Calculated properties

compound & system & functional & remark & result \\
\hline
Ir(CH$_{2}$CHCH$_{2}$)(CO)$_{3}$* dissociation to Ir(CH$_{2}$CHCH)(CO)$_{3}$* + H* on CO/Ir(111) with 5.6 CO species/nm² & simulation cell of 1.61 nm² in the surface plane & r2SCAN+rVV10//rev-vdW-DF2 & the same calculation in rev-vdW-DF2 missed its lab check on clean surfaces' barriers; a bond is so stretched that an adsorbate may be little more than its pieces; a ligand is bound by another atom than usual; an adsorbed state may be short-lived; the barrier may be far too high, as the path may not begin at the reactant's lowest pose & activation energy (E$_{a}$) relative to the adsorbed reactant state 0.80 eV \\
reaction AlH3(N(CH3)3)* → AlH3* + N(CH3)3* on Al-terminated Al3Ta(110) precovered with 7.2 Cl per nm² & simulation cell of 1.4 nm² in the surface plane & rev-vdW-DF2 & this method missed its lab check on clean surfaces' barriers; the surface itself rearranges; an adsorbed state may be short-lived; the layer has a lower arrangement that the search missed; may include a further rebuilding of the surface; further bonds break past the saddle & activation energy (E$_{a}$) relative to the adsorbed reactant state 1.24 eV \\
reaction Co(tmeda)Cl2* → CoCl2* + tmeda* on Si-terminated CoSi2(111) precovered with 8.1 H per nm² & 1.49 nm² cell, tmeda: tetramethylethylenediamine & r2SCAN+rVV10//rev-vdW-DF2 & the same calculation in rev-vdW-DF2 missed its lab check on clean surfaces' barriers; an adsorbed state may be short-lived; it may split as it lands; the layer has a lower arrangement that the search missed & activation energy (E$_{a}$) relative to the adsorbed reactant state 0.85 eV \\
the reaction MoO2(acac)2* → MoO2(acac)* + acac* on Mo(110) precovered with 1.7 acac per nm² & 1.75 nm² cell, acac: acetylacetonate & rev-vdW-DF2 & this method missed its lab check on clean surfaces' barriers; the layer rearranges into a higher form than its reference, and a lower one may exist; the search may have missed a lower arrangement of the layer & activation energy (E$_{a}$) relative to the adsorbed reactant state 1.08 eV; saddle-point energy with respect to the gaseous reactant -4.36 eV; ΔE$_{a}$,app (covered − clean), with gas-phase reference states 1.60 eV \\
Pt–ring bond cleavage in Pt(cyclo[CH$_{2}$CH$_{2}$CHCHCH$_{2}$CHCHCH])(CH$_{3}$)$_{2}$* on Pt(111) to give adsorbed Pt(CH$_{3}$)$_{2}$ and adsorbed cyclo[CH$_{2}$CH$_{2}$CHCHCH$_{2}$CHCHCH] & - & rev-vdW-DF2 & this method missed its lab check; an adsorbate's ring lies on the surface, and has nearly left its metal & activation energy (E$_{a}$) relative to the adsorbed reactant state 0.63 eV \\
reaction Ti(N(CH3)2)2Cl2* → Ti(CH3NCH2)(N(CH3)2)Cl2* + H* on Al-terminated γ-TiAl(110) precovered with 6.6 H per nm² & simulation cell of 1.37 nm² in the surface plane & rev-vdW-DF2 & this method missed its lab check on clean surfaces' barriers; the layer rearranges into a lower form than its reference; the layer has a lower arrangement that the search missed; counts from the reactant's rearranged layer; the top may be too high, as its layer is in a higher form than the reactant's & activation energy (E$_{a}$) relative to the adsorbed reactant state 1.73 eV \\
SiCl$_{4}$* scission to SiCl$_{3}$* + Cl* on Si-terminated IrSi (011) (axis convention b < a < c) precovered by 5.1 F nm⁻² & simulation cell of 1.57 nm² in the surface plane & rev-vdW-DF2 & this method missed its lab check on clean surfaces' barriers; the barrier may be too high, as the path starts above the reactants' lowest state; the surface itself rearranges; the layer rearranges into a higher form than its reference, and a lower one may exist & activation energy (E$_{a}$) relative to the adsorbed reactant state 1.99 eV; saddle-point energy with respect to the gaseous reactant 1.53 eV; ΔE$_{a}$,app (covered − clean), with gas-phase reference states 1.18 eV \\
CF$_{3}$C(O)CC(CF$_{3}$)O* → CF$_{2}$C(O)CC(CF$_{3}$)O* + F*, Al/Cu-terminated θ-CuAl$_{2}$(101) & - & rev-vdW-DF2 & this method missed its lab check & activation energy (E$_{a}$) relative to the adsorbed reactant state 0.22 eV \\
SiH$_{3}$SiH$_{2}$* → SiH$_{3}$* + SiH$_{2}$* on the Si-terminated HfSi(210) surface (b < c < a) & - & optB88-vdW//rev-vdW-DF2 & the same calculation in rev-vdW-DF2 missed its lab check; an adsorbate has partly split & activation energy (E$_{a}$) relative to the adsorbed reactant state 0.75 eV \\
elementary step *SiH → *H + *Si on Rh(100) & - & r2SCAN+rVV10//rev-vdW-DF2 & the same calculation in rev-vdW-DF2 missed its lab check; the saddle is mainly another motion than the bond's breaking & activation energy (E$_{a}$) relative to the adsorbed reactant state 0.56 eV \\
F transfer to the surface (WOF$_{4}$* → WOF$_{3}$* + F*) on the Si-terminated (112) slab of tetragonal WSi$_{2}$ with a preadsorbed W layer of 18.5 atoms nm⁻² & simulation cell of 1.24 nm² in the surface plane & RPBE//rev-vdW-DF2 & an adsorbed state may be short-lived; it may split as it lands; the layer is metastable; only an estimate, as no saddle converged; the top lies below the separated reactants or products & activation energy (E$_{a}$) relative to the adsorbed reactant state -0.01 eV \\
the reaction Ru(tmm)(CO)3* → Ru(tmm)(CO)2* + CO* on Al-terminated RuAl(100) precovered with 6.2 CH3 per nm² & 1.61 nm² cell, tmm: trimethylenemethane & RPBE//rev-vdW-DF2 & DFT didn't follow the whole path; the reactant is unbound in this method, so this means little & activation energy (E$_{a}$) relative to the adsorbed reactant state 3.38 eV \\